First-principles data

We ran LAK on Ti3SnPb2O9 [Cmmm, No. 65] and found that its onset of strong absorption (10 per μm) is 3.194 eV, its reflectance at 589 nm is 23.99 %, its refractive index at 589 nm is 2.920, its extinction coefficient at 589 nm is 0.010, its refractive index at 193 nm is 2.151 and its extinction coefficient at 193 nm is 2.055.
When Zn3Ti5 [Cmmm, No. 65] is calculated with r2SCAN, the volume is 15.7 Å³ per atom.
We ran PBEsol on ordered Ga0.25Al0.75P [Pmm2, No. 25] (-1.5% (100) biaxial strain) (remark: doubtful) and found that its mean electronic relative permittivity is 8.861 and its long-wavelength refractive index (mean over directions) is 2.977.
We ran AM05 on Sn4Co [P4/nbm, No. 125] (+1% (001) biaxial strain) and found that its volume is 21.9 Å³ per atom.
We ran r2SCAN on Nb2N [I41/amd, No. 141] and found that its volume is 13.3 Å³ per atom.
We ran PBEsol on ordered Ga0.75Al0.25P0.5Sb0.25As0.25 [P1, No. 1] (under 4 GPa pressure) and found that its computed band gap is 0.34 eV.
We ran HSE06 on RuCrV6 [Cmmm, No. 65] (under 20 GPa pressure) and found that its computed band gap is 0.00 eV.
We ran LDA on Ti3SeTe5 [P3m1, No. 156] and found that its density of states within about 0.2 eV of the Fermi level is 0.482 states/eV per atom.
We ran r2SCAN on PtNiGe2 [Pm] (+2.4% biaxial strain in the (100) plane) and found that its volume is 15.2 Å³ per atom.
When UCd [P4/mmm] is calculated with PET-OMat-S (machine-learned potential), the elastic constant C44 is 71.63 GPa, the Poisson's ratio (Hill average) is 0.212, the longitudinal speed of sound in a polycrystal is 3.191 km/s, the transverse speed of sound in a polycrystal is 1.930 km/s and the elastic Debye temperature is 226.3 K.
We ran r2SCAN on Al5InAs5Sb [Cm, No. 8] and found that its density is 4.167 g/cm³, its mean distance to the nearest neighbour is 2.484 Å, its lattice constant a is 13.68 Å, its lattice constant b is 4.123 Å, its lattice constant c is 11.66 Å and its β of the conventional cell is 115.3 °.
When CdAgSr2 [P21/m, No. 11] is calculated with HSE06, the density of states within about 0.2 eV of the Fermi level is 0.653 states/eV per atom.
When K2TaNbO6 [P4/mmm] is calculated with PBEsol, the volume is 12.7 Å³ per atom.
When Al2NiRu4W [R-3m, No. 166] is calculated with r²SCAN+SOC, the density of states within about 0.2 eV of the Fermi level is 0.652 states/eV per atom.
When Fe2MnMgN [P4/mmm, No. 123] is calculated with LAK (remark: doubtful: it relaxed to a cell whose proportions differ from the given one's by over 8%), the volume is 12.6 Å³ per atom.
When PtBa4SeI2 [P2/m, No. 10] (in the unit cell of Ba4PtSI2) is calculated with mBEEF, the density of states within about 0.2 eV of the Fermi level is 0.616 states/eV per atom.